PBEsol run on BaPdTe [I41md], (110) surface, 11.4 Å film finished: calculated minimum direct energy gap = 0.498 eV
r²SCAN-L run on As4 Mg1 Ni6 [P-6m2, #187] finished: DOS within ~0.4 eV of EF = 0.569 states/eV per atom